Task: estimate the r2SCAN+rVV10 result for Y6BiSb3As2 (space group C2/m, no. 12).
Answer: nearest neighbours (Y–As) 2.93 Å, nearest neighbours (Y–Sb) 3.01 Å and nearest neighbours (Y–Bi) 3.07 Å

Q: What does r2SCAN give for TiNbMnRh (space group P4mm, no. 99)?
A: The states at the Fermi level is 0.45 per eV per atom.

Task: estimate the r2SCAN+U result for Ca2V(PO4)(P2O7) (space group P21/c).
Answer: hole mass (at 3° from a) 19 m_e

Q: What does r2SCAN+rVV10 give for SrCa2P2 (space group P-3m1, no. 164)?
A: The mean Bader basin volume (Sr) is 20.8 Å³, the mean Bader basin volume (Ca) is 15.5 Å³ and the mean Bader basin volume (P) is 44.9 Å³.

Q: What does r2SCAN+rVV10 give for K5AgO2S (space group P4/mmm, no. 123)?
A: The mean Bader charge (K) is 0.79 e, the mean Bader charge (Ag) is 0.18 e, the mean Bader charge (O) is -1.29 e and the mean Bader charge (S) is -1.56 e.

Task: estimate the r2SCAN result for La2Cr2C2N (space group C2/m, no. 12).
Answer: states at the Fermi level 0.52 per eV per atom

Q: What does r2SCAN give for AgCuF6 (space group R-3)?
A: The shear modulus is 29.5 GPa, the Young's modulus is 67.6 GPa, the Poisson ratio is 0.15, the density is 4.75 g/cm³, the hydrostatic bulk modulus is 27.3 GPa and the universal anisotropy index is 4.2.

Q: What does r2SCAN+U give for Y2CoGeO6 (space group P21/c)?
A: The bulk over shear modulus is 2.24, the longitudinal sound speed is 7.05 km/s, the transverse sound speed is 3.73 km/s, the mean sound speed is 4.17 km/s, the Debye temperature is 556 K and the minimum lattice thermal conductivity is 1.6 W/(m K).